First-principles data

Crystal & Symmetry & System & Method & Result \\
\hline
ordered Ga$_{0.5}$Al$_{0.5}$Sb & P$\bar{4}$m2 & (1 1 4) slab & r²SCAN+rVV10 & ionisation energy 4.90 eV \\
Be$_{2}$GaSi$_{2}$N$_{5}$ & C222$_{1}$ & Na at an interstitial site (Na$_\text{i}$) & the study of a defect (r²SCAN, against HSE06's band edges) & E$_{form}$ (mid-gap Fermi level, growth conditions favoring the defect) 4.53 eV; Na_i formation energy (E$_{F}$ at midgap, elemental Na reference) 4.39 eV \\
DyFeO$_{3}$ orthoferrite & - & - & r²SCAN+U & crystal elongation from the Wulff construction 1.05; flatness of the Wulff construction 1.03; area fraction of the dominant facet family in the Wulff shape 64 %; average surface energy γ$_{avg}$ of the Wulff particle 1.42 J m⁻²; E$_{f}$ of a 5 nm nanoparticle -2.772 eV/atom; ECS sphericity 0.92 \\
BiTa$_{7}$O$_{19}$ & P$\bar{6}$c2 & - & DFT-r2SCAN & shear elastic modulus 36 GPa; modulus of elasticity 101 GPa \\